Calculated properties

| compound | symmetry | system | functional | remark | result |
|---|---|---|---|---|---|
| theta-alumina | - | missing aluminum atom (v(Al)), charge 0, spin 3/2, on the Al site with 4 O at a mean 1.77 Å, about C2 symmetry, nucleus: Al with 6 O at 1.85 to 2.02 Å, 1.9 Å from the atom with the most spin, mean of 4 alike | HSE | the ground state is unsure | e²qQ/h of ²⁷Al 3.44 MHz; η_EFG 0.30; net spin within the atom's Voronoi cell -0.005 electrons; Ns↑ − Ns↓ in the atom's PAW sphere -0.003 electrons; spin-up minus spin-down p occupation in the atom's PAW sphere -0.005 electrons; d-projected spin magnetization within the atom's PAW sphere -0.001 electrons |
| low-density amorphous InGaZnO4 (5.53 g/cm³) | - | O atom (bonded to 1 Ga and 2 Zn; 2.93 Å from the defect) at an O vacancy holding one H (charge +1; as H on metal; the missing O was bonded to 2 In and 1 Ga; nearest metals Ga at 2.0 Å, In at 2.1 Å, In at 2.7 Å, Ga at 3.0 Å and Zn at 3.3 Å) | HSE06 on r2SCAN geometries | such values missed their lab check; a learned potential made the glass | ¹⁷O quadrupolar coupling constant C_Q 5.24 MHz |
| a free-standing (001) film of 4 cation layers cut from polar orthorhombic (Pca21) HfO2 | - | polar axis c, with 2 H2O taken up on each face per 26 Å² cell | LDA on r2SCAN+rVV10 geometries | not checked against measurements; includes the effect of the field from its faces' net charge; it may have no barrier to the lower form; only metastable | surface excess energy per unit area relative to the parent crystal and gaseous H2O at 0 K, averaged over both sides -0.353 J/m^2; energy measured from the monoclinic (P21/c) bulk and a reservoir of free H2O at 0 K -95.6 meV per cation |
| the gas-phase ligand exchange RhCl(CO)2 + Zn(C2H5)2 → Rh(C2H5)(CO)2 + Zn(C2H5)Cl | - | - | ωB97X-D3(BJ) | - | length of the newly formed Rh–C bond in the first product 2.05 Å; Rh-C Mayer BO (bond formed, product 1) 0.75; net atomic charge of Rh in the first product by Hirshfeld partitioning 0.14 e; interatomic distance R(Zn-Cl) of the newly created bond in the second product 2.11 Å; second-product Mayer bond order for the newly created Zn–Cl bond 1.02; Zn Hirshfeld charge (product 2) 0.50 e |
| oxygen vacancy near the a-HfO2/a-InGaZn4O7 interface | - | 2.0 Å into the amorphous InGaZn4O7 from interface 2, at a site bonded to 1 Ga + 1 In + 2 Zn | r²SCAN | one site in one model; one charge is only metastable; the defect moves or rebonds away from this site; includes a wider rearrangement of the stack; not converged with the cell's size; a lower structure may be missing; the same calculation in HSE06 missed its lab check | thermodynamic charge-state transition energy (+2/+1) measured from the valence band top of amorphous InGaZn4O7 2.60 eV |
| rebonded SB steps on clean Si(001)-(2×1) | - | reaction SnH4(g) → SnH3* + H* (dissociative adsorption) at two neighbouring rebonded atoms at a step's foot (bare Si and bare Si), 4.73 nm² cell | RPBE//r2SCAN+rVV10 | not checked against measurements; a structure isn't fully relaxed; its electronic state is in doubt; the steps were kept buckled, though a level form with spins is lower in some methods | overall reaction energy, from the separated reactants to the product -2.06 eV |
| an isolated pair of neutral Pd and Os atoms | - | lowest electronic state found, relative to the separate atoms | scalar-relativistic Hartree-Fock | not checked against measurements; lacks spin-orbit coupling, which matters here | energy relative to the separated atoms at R = 1.8 Å 6.839 eV; energy relative to the separated atoms at R = 2 Å 2.243 eV; energy relative to the separated atoms at R = 2.2 Å 0.414 eV |
| saddle-point configuration for an inward H hop at the Cu(100) surface | - | 1.7 H atoms/nm², between its most stable site up to 2.15 Å deep and that 2.15 to 4.3 Å deep | rev-vdW-DF2 | - | ν⊥(H) (lower of two modes perpendicular to the path, fixed host) 1332 cm^-1; H local vibrational mode (LVM) frequency, higher of two normal to the migration path, host frozen 1455 cm^-1 |
| β-Si3N4 | P63/m | interstitial H, net spin 1 μB at charge 0 and 0 μB at charge -1, in a metastable form at charge -1 | r²SCAN | one charge is never the lowest (negative U); this method missed its lab check | (0/1-) acceptor level above the valence band 2.24 eV; (0/1-) acceptor level below the conduction band 2.75 eV |
| a-SiO2 slab with 4.1 surface OH per nm² | - | reaction O-H* + Ru(PhEt)(Et-chd) → O-Ru(PhEt)(Et-chd·H)* (Ru(PhEt)(Et-chd) = (1-ethyl-1,4-cyclohexadiene)(ethylbenzene)ruthenium) at a full inhibitor layer of acetic acid (bound by AcOH + OH* → C2H3O2* + H2O; 3.4 per nm²), 1.45 nm² cell, gas at 10 Pa | transition-state theory on r2SCAN+rVV10 | not checked against measurements; a spectator ligand has slipped on or left its metal; an unconfirmed saddle; one patch of a glass that a learned potential made; the product can fall back, so it assumes a further step that takes 1 s; the slab has a lower form; with estimated vibrations | log10(r_net / s⁻¹) per site at 150 °C, competing reactions neglected -30.1; log10(r_net / s⁻¹) per site at 250 °C, competing reactions neglected -27.5; log10(r_net / s⁻¹) per site at 350 °C, competing reactions neglected -25.8 |
| the gas-phase reaction [Sc(OSiMe3)3]2 → 2 Sc(OSiMe3)3 | - | - | a collision-limit estimate on PBE0-D3(BJ) | not checked against measurements | log₁₀ of the upper-bound high-pressure-limit rate coefficient in s⁻¹ at 200 °C -9.5; log₁₀ of the upper-bound high-pressure-limit rate coefficient in s⁻¹ at 300 °C -3.4; log₁₀ of the upper-bound high-pressure-limit rate coefficient in s⁻¹ at 400 °C 0.9 |
| freestanding (001)-oriented HfO2 thin film 6 cation layers thick, cut from the ferroelectric orthorhombic Pca2_1 phase | - | polar axis c, 1×2 cell, with 2 × (OH⁻ added on the positive face and H⁺ added on the negative face), doped with 1 Al for Hf and 1 F for O per 52 Å² cell, dopants in the outermost cation layer at the polarization's negative face | PBEsol on r2SCAN+rVV10 geometries | not checked against measurements; sensitive to the arrangement of H | doping-induced change in the vacuum level difference (positive polar surface minus negative polar surface) -1.01 eV |
| Si0.5Ge0.5(100)-(2×1), with one H on each dimer atom | - | surface Ge atom (bonded to 2 H and 2 Ge; 0.1 Å above the adsorbate-free surface's top heavy atom) beside reacted SF6 (split into F4S (with no bond to the surface) and 2 × F (on Si)), coverage 0.82 per nm² | r2SCAN+rVV10 | one random arrangement of the alloy; other products may be lower | shortest Ge–H bond 1.53 Å; longest Ge-H bond distance 1.54 Å; germanium–germanium bond length 2.43 Å |
| beta-Ga2O3 | C2/m | Pb on Ga's site, in its lowest form at each charge | r²SCAN | not checked against measurements | (1+/1-) transition level above the valence band 2.49 eV; pressure dependence of the (+1/-1) level above EV, d(ET − EV)/dP 28 meV/GPa; pressure dependence of the (+1/-1) level depth below EC, d(EC − ET)/dP 17 meV/GPa |
| reaction Ti(CH3CH(CH3)O)(NH2)* → Ti(CH3CH(CH3)O)(NH)* + H* on N/Ti-terminated TiN(100) | - | - | RPBE//rev-vdW-DF2 | this method puts whole depositions too far uphill | ΔE_rxn (species adsorbed separately) 0.68 eV |
| a-TiO2 slab with 4.1 surface OH per nm² | - | tricarbonyl(trimethylenemethane)ruthenium adsorbed on a full inhibitor layer of 3-hexyne (bound by hexyne + H* → C6H11*; 2.7 per nm²), 1.46 nm² cell | transition-state theory on HSE06-D3(BJ)//r2SCAN+rVV10 | not checked against measurements; one patch of a glass that a learned potential made; with estimated vibrations | common logarithm of k_des in s⁻¹ for the molecularly adsorbed species leaving intact at 150 °C 12.8 |
| gas-phase dissociation Si(NsBu2)⁺ → Si + NsBu2⁺ (rearranged) | - | - | ωB97M-V//ωB97X-D3(BJ) | not checked against measurements | ΔE_diss(0 K) 2.73 eV |
| wurtzite GaN with 25% Zn and 25% Hf on the cation sublattice | - | stress-free, one quasi-random Ga24Zn12Hf12N48 cell, single domain | LDA | not checked against measurements | piezoelectric coefficient e33 2.75 C/m2; piezoelectric coefficient e31 -0.56 C/m2; piezoelectric coefficient e15 -0.29 C/m2; effective thin-film piezoelectric coefficient e31,f -2.32 C/m2 |
| two-atom system of uncharged Sc and Ga in free space | - | lowest electronic state found, spin-unrestricted | scalar-relativistic r2SCAN | spin-contaminated, so the true ground state's may differ | net number of unpaired spins at a separation of 0.3 Å 2; net number of unpaired spins at a separation of 2.4 Å 2 |
| O dangling bond (backed by one Hf) near the interface of amorphous HfO2 on monolayer WSe2 | - | 1.3 Å into the amorphous HfO2 from interface 1, Fermi level at the VBM of monolayer WSe2, against H2 molecules | HSE06+D3(BJ) | one site in one model; not checked against measurements | formation energy of the defect in charge state +1 relative to the same site passivated by hydrogen 2.81 eV; formation energy of the defect in charge state 0 relative to the same site passivated by hydrogen 3.15 eV; formation energy of the defect in charge state -1 relative to the same site passivated by hydrogen 3.11 eV |
| gas-phase reaction Pt(C5Me5)Me3 → PtMe3 + C5Me5 | - | - | a collision-limit estimate on CCSD(T)//PBE0-D3(BJ) | not checked against measurements | log₁₀ of the upper-bound high-pressure-limit rate coefficient in s⁻¹ at 200 °C -15.4; log₁₀ of the upper-bound high-pressure-limit rate coefficient in s⁻¹ at 300 °C -9.0; log₁₀ of the upper-bound high-pressure-limit rate coefficient in s⁻¹ at 400 °C -4.5 |
| gas-phase dissociation Zr(NMe2)2(OH)⁻ → Zr(NMe2)2 + OH⁻ | - | - | ωB97M-V//ωB97X-D3(BJ) | not checked against measurements; a ground state's spin is unsure; spin-contaminated | ΔE_diss(0 K) 4.03 eV |
| Ti adatom on free-standing graphene with a H-passivated six-atom pore (one ring missing), one H on each of the 6 rim atoms | - | - | HSE06+rVV10 on r2SCAN+rVV10 geometries | the same calculation in r2SCAN+rVV10 missed its lab check | ETS − E_free atom for penetration through the sheet -0.35 eV; ETS for penetration vs. adatom on the pristine sheet 0.99 eV |
| amorphous MoO3 with 4.1 OH/nm² (model of the native oxide on Mo) | - | reaction RuO4 → RuO4 (which only trades O with the surface, and is left with no bond to it), 1.46 nm² cell, gas at 10 Pa | transition-state theory on optB88-vdW//r2SCAN+rVV10 | r2SCAN+rVV10 missed its lab check on sticking probabilities; a product has no bond to the surface, and might desorb; an upper limit; from a constrained structure, not a true saddle; one patch of a glass that a learned potential made; the product can fall back, so it assumes a further step that takes 1 s; with estimated vibrations | log10(r_net / s⁻¹) per site at 150 °C, competing reactions neglected -6.6; log10(r_net / s⁻¹) per site at 250 °C, competing reactions neglected -7.2; log10(r_net / s⁻¹) per site at 350 °C, competing reactions neglected -7.9; log10(r_net / s⁻¹) per site at 450 °C, competing reactions neglected -8.4 |